DFT results

Formula & Symmetry & lab value & Method & Result \\
\hline
Li$_2$Sn intermetallic & P6/mmm, hexagonal & - & DFT (r2SCAN) & theoretical density 3.93 g/cm^3; E$_{compound}$ − E$_{competing}$ phases 20 meV per atom; atomization energy per atom 2.53 eV atom⁻¹; electronic density of states at the Fermi level N(E$_F$) 0.22 per eV per atom \\
chalcopyrite TlCuSe$_2$ & - & density = 7.11 g/cm³ (chalcopyrite, low-temperature form) & r2SCAN+rVV10 & theoretical density 7.00 g/cm^3; E$_{compound}$ − E$_{competing}$ phases 10 meV per atom; atomization energy per atom 3.25 eV atom⁻¹; electronic density of states at the Fermi level N(E$_F$) 0.02 per eV per atom \\
Tl3BO3 & P63/m & - & r2SCAN+rVV10 & theoretical density 8.26 g/cm^3; E$_{compound}$ − E$_{competing}$ phases -38 meV per atom; atomization energy per atom 4.59 eV atom⁻¹ \\
elemental phosphorus (P) & Pm$\bar{3}$m, cubic & P (yellow (white) phosphorus, I-43m): density = 1.82 g/cm³ (293 K) & DFT-PBE & theoretical density 3.51 g/cm^3; E$_{compound}$ − E$_{competing}$ phases 127 meV per atom \\
Ba$_2$NiNbO$_6$ (barium nickel niobium oxide) & R$\bar{3}$m, rhombohedral & - & PBE+U & theoretical density 6.06 g/cm^3 \\
Hg$_2$TeSe & P$\bar{4}$m2, tetragonal & - & r2SCAN+rVV10 & theoretical density 7.93 g/cm^3; E$_{compound}$ − E$_{competing}$ phases 24 meV per atom; atomization energy per atom 1.86 eV atom⁻¹; electronic density of states at the Fermi level N(E$_F$) 0.007 per eV per atom \\
TaNb$_3$Fe$_2$B$_4$ (tantalum niobium iron boride) & Amm2, orthorhombic & - & DFT (r2SCAN) & theoretical density 8.96 g/cm^3; E$_{compound}$ − E$_{competing}$ phases 14 meV per atom; atomization energy per atom 6.81 eV atom⁻¹; electronic density of states at the Fermi level N(E$_F$) 0.32 per eV per atom \\
LiGa2BrCl6 & Cc & - & r2SCAN+rVV10 & theoretical density 2.55 g/cm^3; atomization energy per atom 3.17 eV atom⁻¹ \\
CrSi2P2Cl2 & Cm & - & DFT (r2SCAN) & theoretical density 2.56 g/cm^3; atomization energy per atom 3.86 eV atom⁻¹ \\
Li$_3$PtH$_6$ (lithium platinum hydride) & P$\bar{3}$m1, trigonal & - & DFT (r2SCAN) & theoretical density 3.71 g/cm^3; E$_{compound}$ − E$_{competing}$ phases 94 meV per atom; atomization energy per atom 2.80 eV atom⁻¹; electronic density of states at the Fermi level N(E$_F$) 0.11 per eV per atom \\
C$_3$H$_3$N$_3$Cl$_4$ & C2, monoclinic & - & r2SCAN+rVV10 & theoretical density 1.81 g/cm^3; E$_{compound}$ − E$_{competing}$ phases 320 meV per atom; atomization energy per atom 3.86 eV atom⁻¹ \\
NbFeAs (niobium iron arsenide) & P$\bar{6}$2m, hexagonal & - & DFT-PBE & theoretical density 8.66 g/cm^3; E$_{compound}$ − E$_{competing}$ phases 101 meV per atom; atomization energy per atom 5.38 eV atom⁻¹; electronic density of states at the Fermi level N(E$_F$) 0.65 per eV per atom \\